Simulation summary

rutile germanium dioxide [P4_2/mnm, no. 136], point defect N_O, charge +2, spin 1/2, about C1 symmetry, nucleus: Ge with 5 O at 1.76 to 2.18 Å and 1 N at 1.86 Å, 1.86 Å from the atom with the most spin by PBEsol on HSE06 geometries (remark: this charge is never the stable one) -> local spin population from Voronoi analysis -0.004 electrons